compound & symmetry & theory & remark & result \\
\hline
HfCl2Br2 & P2/c & PET-MAD-S 1.6+D3(BJ) (machine-learned potential) & - & modulus of rigidity (Hill average) 6.69 GPa; VRH Young's modulus 17.12 GPa; Poisson's ratio (Voigt–Reuss–Hill average) 0.279 \\
CdZn$_{4}$Se$_{4}$Te & Imm2 & MACE-MPA-0+D3(BJ) (machine-learned potential) & - & modulus of rigidity (Hill average) 18.98 GPa; VRH Young's modulus 51.21 GPa; Poisson's ratio (Voigt–Reuss–Hill average) 0.349; longitudinal wave velocity of the polycrystalline aggregate 3.882 km s⁻¹; polycrystalline transverse sound velocity 1.869 km s⁻¹; Debye temperature from elastic constants 214.0 K \\
intermetallic Ba$_{3}$Au$_{8}$Sn$_{3}$ & C2/m & PET-OMat-S (machine-learned potential) & - & modulus of rigidity (Hill average) 16.10 GPa; VRH Young's modulus 43.81 GPa; Poisson's ratio (Voigt–Reuss–Hill average) 0.360 \\
Fe5PtPdNi3 & Amm2 & PET-OMat-S (machine-learned potential) & - & modulus of rigidity (Hill average) 84.04 GPa; VRH Young's modulus 214.1 GPa; Poisson's ratio (Voigt–Reuss–Hill average) 0.274; longitudinal wave velocity of the polycrystalline aggregate 5.140 km s⁻¹; polycrystalline transverse sound velocity 2.867 km s⁻¹; Debye temperature from elastic constants 411.8 K \\
Co6BGe2 & P-62m & SevenNet-0 (machine-learned potential) & - & modulus of rigidity (Hill average) 67.31 GPa; VRH Young's modulus 184.1 GPa; C$_{11}$ 326.0 GPa; C$_{12}$ 196.8 GPa; C$_{13}$ 198.5 GPa; C$_{33}$ 259.8 GPa \\
intermetallic La$_{4}$InGa$_{2}$ & R$\bar{3}$m & PET-OMat-S (machine-learned potential) & - & modulus of rigidity (Hill average) 10.24 GPa; VRH Young's modulus 28.33 GPa; C$_{11}$ 59.25 GPa; C$_{12}$ 39.91 GPa; C$_{13}$ 22.58 GPa; C$_{33}$ 76.15 GPa \\
potassium barium bismuth oxide KBa$_{2}$BiO$_{5}$ & Immm & MACE-MPA-0 (machine-learned potential) & - & modulus of rigidity (Hill average) 28.76 GPa; VRH Young's modulus 75.27 GPa; Poisson's ratio (Voigt–Reuss–Hill average) 0.308; longitudinal wave velocity of the polycrystalline aggregate 4.308 km s⁻¹; polycrystalline transverse sound velocity 2.267 km s⁻¹; Debye temperature from elastic constants 278.6 K \\
RuRh2Co & P4/mmm & DFT (r2SCAN) & doubtful & modulus of rigidity (Hill average) 150.8 GPa; VRH Young's modulus 378.0 GPa; C$_{11}$ 496.4 GPa; C$_{12}$ 104.6 GPa; C$_{13}$ 179.5 GPa; C$_{33}$ 378.1 GPa \\